Within r2SCAN, Ir₆RhSc in Fm3̄m is found to have an absorption of a small sphere in water (400 to 700 nm) of 10 μm²/μm³ and an absorption of a small sphere in water (700 to 1350 nm) of 2.1 μm²/μm³. Within r2SCAN, ordered Ba₀.₈Sr₀.₂Au in P4/mmm is found to have an absorption of a small sphere in water (400 to 700 nm) of 33 μm²/μm³ and an absorption of a small sphere in water (700 to 1350 nm) of 14 μm²/μm³. L21 CrCo₂Si was studied in r2SCAN, where its absorption of a small sphere in water (400 to 700 nm) equals 6.2 μm²/μm³ and its absorption of a small sphere in water (700 to 1350 nm) equals 4.9 μm²/μm³. Pd3Bi2As in Cmc21 was studied in r2SCAN, where its absorption of a small sphere in water (400 to 700 nm) equals 15 μm²/μm³ and its absorption of a small sphere in water (700 to 1350 nm) equals 3.5 μm²/μm³. Within r2SCAN, NiRuZnAl in Pmmm is found to have an absorption of a small sphere in water (400 to 700 nm) of 17 μm²/μm³ and an absorption of a small sphere in water (700 to 1350 nm) of 6.0 μm²/μm³. Ru₂CoScC in P4/mmm was studied in r2SCAN, where its absorption of a small sphere in water (400 to 700 nm) equals 8.8 μm²/μm³ and its absorption of a small sphere in water (700 to 1350 nm) equals 4.3 μm²/μm³. Ba2PdCu in P21/m was studied in r2SCAN, where its absorption of a small sphere in water (400 to 700 nm) equals 22 μm²/μm³ and its absorption of a small sphere in water (700 to 1350 nm) equals 8.5 μm²/μm³. Within r2SCAN, PdNa₂H₂ in I4/mmm is found to have an absorption of a small sphere in water (400 to 700 nm) of 34 μm²/μm³ and an absorption of a small sphere in water (700 to 1350 nm) of 5.0 μm²/μm³. Co₂LaB₂C in I4/mmm was studied in r2SCAN, where its absorption of a small sphere in water (400 to 700 nm) equals 17 μm²/μm³ and its absorption of a small sphere in water (700 to 1350 nm) equals 4.5 μm²/μm³. Within r2SCAN, Zn₆Ag₆Ba in Immm is found to have an absorption of a small sphere in water (400 to 700 nm) of 19 μm²/μm³ and an absorption of a small sphere in water (700 to 1350 nm) of 2.8 μm²/μm³. Ti3InC2 in P63/mmc was studied in r2SCAN, where its absorption of a small sphere in water (400 to 700 nm) equals 12 μm²/μm³ and its absorption of a small sphere in water (700 to 1350 nm) equals 5.6 μm²/μm³. NpOs2Si2 in I4/mmm was studied in r2SCAN, where its absorption of a small sphere in water (400 to 700 nm) equals 14 μm²/μm³ and its absorption of a small sphere in water (700 to 1350 nm) equals 6.5 μm²/μm³. GaNi₆Ta in P6̄m2 was studied in r2SCAN, where its absorption of a small sphere in water (400 to 700 nm) equals 11 μm²/μm³ and its absorption of a small sphere in water (700 to 1350 nm) equals 3.4 μm²/μm³. Within r2SCAN, In₃Au₂Mg₈ in Cmmm is found to have an absorption of a small sphere in water (400 to 700 nm) of 14 μm²/μm³ and an absorption of a small sphere in water (700 to 1350 nm) of 3.3 μm²/μm³. Within r2SCAN, La₃Ge₃Si₂ in Cmcm is found to have an absorption of a small sphere in water (400 to 700 nm) of 17 μm²/μm³ and an absorption of a small sphere in water (700 to 1350 nm) of 5.0 μm²/μm³. Zn₃PtSc in P2₁/m was studied in r2SCAN, where its absorption of a small sphere in water (400 to 700 nm) equals 15 μm²/μm³ and its absorption of a small sphere in water (700 to 1350 nm) equals 3.3 μm²/μm³. Zn₂PtNi in Fm3̄m was studied in r2SCAN, where its absorption of a small sphere in water (400 to 700 nm) equals 19 μm²/μm³ and its absorption of a small sphere in water (700 to 1350 nm) equals 6.2 μm²/μm³. Within r2SCAN, Cu3Si in Pm-3m is found to have an absorption of a small sphere in water (400 to 700 nm) of 27 μm²/μm³ and an absorption of a small sphere in water (700 to 1350 nm) of 3.0 μm²/μm³. γ-Ga in Cmcm was studied in r2SCAN, where its absorption of a small sphere in water (400 to 700 nm) equals 4.0 μm²/μm³ and its absorption of a small sphere in water (700 to 1350 nm) equals 1.2 μm²/μm³. Within r2SCAN, SnAu₂Cu₂ in P4/mbm is found to have an absorption of a small sphere in water (400 to 700 nm) of 15 μm²/μm³ and an absorption of a small sphere in water (700 to 1350 nm) of 2.3 μm²/μm³. CaInB₂O₆ in R3̄ was studied in r2SCAN, where its absorption of a small sphere in water (400 to 700 nm) equals 5.7 μm²/μm³ and its absorption of a small sphere in water (700 to 1350 nm) equals 8.7 μm²/μm³. Within r2SCAN, Rb4AcPa3O12 in Im-3m is found to have an absorption of a small sphere in water (400 to 700 nm) of 3.0 μm²/μm³ and an absorption of a small sphere in water (700 to 1350 nm) of 22 μm²/μm³. Within r2SCAN, MgTa2Pd9 in P4/mmm is found to have an absorption of a small sphere in water (400 to 700 nm) of 8.5 μm²/μm³ and an absorption of a small sphere in water (700 to 1350 nm) of 2.0 μm²/μm³. β-niobium monohydride was studied in r2SCAN, where its absorption of a small sphere in water (400 to 700 nm) equals 14 μm²/μm³ and its absorption of a small sphere in water (700 to 1350 nm) equals 5.2 μm²/μm³.